crystal, space group, method, remark, highest optical phonon frequency at Γ [cm^-1]
Rh3Zn2In, P4/mmm, PBEsol, without LO-TO splitting, 223
MgCdZn2Se2S2, Cm, HSE06, without LO-TO splitting, 344
intermetallic NiAg2Cu5, "Pmmm, no. 47", EAM (force field), doubtful: it relaxed to a cell whose proportions differ from the given one's by over 8%; without LO-TO splitting, 250
intermetallic GdCoIn5, "P4/mmm, no. 123", PET-OMat-S (machine-learned potential), without LO-TO splitting, 183